Simulation summary

Zr2Ni2Au(100) surface in P4/mbm, tetragonal, film 10.4 angstroms in thickness; HSE12s; calculated E_g 0.00 eV
Zn2InAl2, (100) surface slab, thickness: approx. 10 Å, indexing: ordered cell, substitution: Sn for outermost In; DFT (PBEsol) (remark: doubtful); near-Fermi-level density of states (DOS, window half-width ≈ 0.2 eV) 0.447 states/eV per atom
TlCrVI6 in P312; DFT-LDA (remark: doubtful: it includes the strain energy of another functional's geometry); heat of formation -0.76 eV per atom
delta-SrSiO3, Sr-site Na (site 3 of 3), substituted fraction x = 1/6; DD-r2SCANH; calculated maximum bandgap in the neighbourhood of the Fermi energy 5.692 eV; calculated occupied-unoccupied gap 2.215 eV; total magnetization of the cell 1 μB; largest atomic spin magnetic moment 0.630 μB
Pd3InSn in C2/m, (100) surface, 4.9 Å film; r2SCAN meta-GGA (remark: doubtful); near-Fermi-level density of states (DOS, window half-width ≈ 0.2 eV) 0.597 states/eV per atom
Rb2KCoH6 in Fm-3m, cubic; DFT (PBEsol); calculated E_g 1.78 eV
Mg3Cd4S4Se3 in P1, triclinic, neutral Se-site vacancy (next to 3 Cd and 1 Mg), supercell size: 28 atoms, reference: pure elements; MS2 (remark: doubtful: it includes the strain energy of another functional's geometry); formation energy 3.04 eV
Ni3Cu4 in I4/mmm, neutral Cu vacancy (site 2 of 2), 35-atom cell, Ni-rich; OFR2 (remark: doubtful: it includes the strain energy of another functional's geometry); formation energy 1.47 eV
MgMoN2 in P63/mmc, hexagonal, Mg-site vanadium, substituted fraction x = 1/8; DFT (PBEsol); total magnetization of the cell 3 μB; largest atomic spin magnetic moment 1.989 μB
CaMgAuIn, (110) surface slab, thickness: approx. 12 Å, indexing: ordered cell; DFT (PBEsol); work function φ 3.89 eV
Co2Pt in I4/mmm, tetragonal; MACE-MPA-0 (machine-learned potential); volume 12.7 Å³/atom
BaCF in C2/m, P substituting for C, 1 in 8; DFT (PBEsol); substitution energy 0.86 eV
MnRh2Al(110) surface in Fm-3m, cubic, film 8.4 angstroms in thickness; PET-OMat-S (machine-learned potential); surface energy σ 1.98 J m⁻²
CsSrCl3 in P4/mbm, (100) surface, 3.9 Å film; BLYP; surface energy σ 0.26 J m⁻²
Rh2Ni2AsP in P4mm; OFR2 (remark: doubtful: the average over energy may be far from the value at the Fermi level itself, and can even change the other way); near-Fermi-level density of states (DOS, window half-width ≈ 0.4 eV) 0.227 states/eV per atom
In4Ga2P5As in Pm, monoclinic, neutral In-site vacancy (site 2 of 4), 24-atom simulation cell; vdW-DF-cx (remark: doubtful: the moment doesn't fit the electron count, so bands are partly filled on this k-mesh); calculated occupied-unoccupied gap 0.000 eV
LaAgOSe(100) surface in P4/nmm, tetragonal, film 8.2 angstroms in thickness; vdW-DF2; valence band maximum below the vacuum level 4.24 eV
LaPdSn2(001) surface in Cmcm, orthorhombic, film 9.3 angstroms in thickness; DFT (PBEsol); near-Fermi-level density of states (DOS, window half-width ≈ 0.2 eV) 0.570 states/eV per atom
BaB6(110) surface in Pm-3m, cubic, film 12.0 angstroms in thickness; vdW-DF3-opt1 (remark: doubtful: it includes the strain energy of another functional's geometry); surface energy σ 2.90 J m⁻²
CsKSiF6 in F-43m, cubic; DFT (PBEsol); one-third of the trace of the high-frequency dielectric tensor 1.967; mean long-wavelength refractive index 1.402; birefringence (n_e − n_o) 0.000
Sc2InF7 in Cmmm, orthorhombic; B3LYP; photon energy at which the absorption coefficient reaches 10 μm⁻¹ 6.019 eV; reflectivity R(λ = 589 nm) 5.972 %; refractive index at 589 nm 1.647; k (589 nm) 0.000; refractive index at 193 nm 2.191; k (193 nm) 0.578
NaH3ZnO3(110) surface in P42bc, tetragonal, film 7.6 angstroms in thickness; r2SCAN meta-GGA; E_vac − E_CBM 2.73 eV
In2GaAl3As6 in P31m, trigonal, neutral Al-on-As antisite defect (next to 1 Al, 1 Ga and 2 In), 36-atom simulation cell; DFT (PBEsol); calculated maximum bandgap in the neighbourhood of the Fermi energy 0.324 eV; calculated occupied-unoccupied gap 0.000 eV
Ga2B4AsSb5 in Pmm2, orthorhombic; PET-OMAD-S (machine-learned potential); heat of formation 0.27 eV per atom
Sc4Co2Au, (0001) surface slab, thickness: approx. 14 Å, indexing: ordered cell; r2SCAN meta-GGA; work function φ 2.72 eV
TiCoAl in P63/mmc, hexagonal; r2SCAN meta-GGA; a 4.171 Å; lattice parameter c 10.71 Å; density ρ 5.506 g cm⁻³; mean NN distance 2.511 Å; separation of the closest pair of atoms 2.437 Å
Sr5Au4Ge in P4/mmm, tetragonal, Sr-site La (site 3 of 3), substituted fraction x = 1/20; r2SCAN meta-GGA; a 3.795 Å; lattice parameter c 19.23 Å; average distance from the impurity site to the 8 nearest atoms 3.244 Å; atomic volume change ΔΩ/Ω_0 -0.310 %
Cr3CAs in Cmcm, orthorhombic; HSE06 hybrid DFT (remark: not the ground state); total magnetic moment per atom 1.55 μB per atom
YRh2Sn in P63/mmc, hexagonal, neutral Rh-on-Y antisite defect, 32-atom simulation cell; r2SCAN meta-GGA; near-Fermi-level density of states (DOS, window half-width ≈ 0.4 eV) 0.689 states/eV per atom
La2PdNiCu in P21/m, monoclinic; HSEsol; calculated E_g 0.00 eV
chalcopyrite ZnSnAs2 in I-42d, tetragonal, Sn-site Nb, substituted fraction x = 1/8; PBEsol+DMFT; largest screened d-shell local moment in the paramagnetic phase 0.911 μB; largest equal-time local magnetic moment of any d shell 1.845 μB
ScSi2TaO8 in I-4, tetragonal, neutral Si-site vacancy (site 1 of 2), 48-atom simulation cell; r2SCAN meta-GGA; total magnetization of the cell 4 μB; largest atomic spin magnetic moment 0.774 μB